evGW@r²SCAN run on Cd1 S1 Te2 Zn2 [I-4m2] finished: calculated widest gap in the density of states around E_F = 1.866 eV, calculated gap between the highest occupied and lowest unoccupied levels = 1.866 eV
rMS-RPBEl run on Cs1 H1 Na1 P1 (11-20) [P3m1], 15.2 Å film finished: electron affinity (EA) = 1.37 eV
PET-MAD-S 1.6 (machine-learned potential) run on Ge1 Ni2 Pd2 Si1 [P4mm], neutral Ge-on-Pd antisite defect (Ge_{Pd}) (next to 4 Ge, 4 Ni, 4 Pd and 1 Si), 24-atom cell, from the pure elements finished: defect formation energy = 2.44 eV
SCAN run on Cs1 Rh1 Se2 [R3m] finished: directionally averaged hole effective mass (harmonic mean) = 1.218 m_0
PBEsol run on Mo1 Ta4 W3 [Pmmm], Hf substitutional on Ta (Hf_{Ta}) (next to 4 Mo and 4 W), 1 in 16 finished: electronic density of states near the Fermi level (within about 0.4 eV) = 0.807 states/eV per atom
HSE06 run on Ba3 Ca1, (110) slab, about 14 Å thick finished: calculated energy gap = 0.00 eV
LDA run on Se5 Te1 (100) [C2], 5.3 Å film finished: ionization potential = 6.03 eV
PBEsol run on Cl1 O3 Se1 Sm1 (010) [Pnma], 3.6 Å film finished: electron affinity (EA) = 6.04 eV